## GaAs(110), with one OH on each top Ga and one H on each top As, etch step *Ga + *OH + HCl(g) + H2O(g) → *Ga-Cl + H2O(g) + H2O(g) (HCl turning OH into H2O, with H2O as the proton's relay), 1.35 nm² cell
ωB97M-V//r2SCAN+rVV10 results
remark: not checked against measurements; a better way to the gas may need less; the surface is metastable, as it has a lower form
co-desorption energy of the two gaseous products: 1.33 eV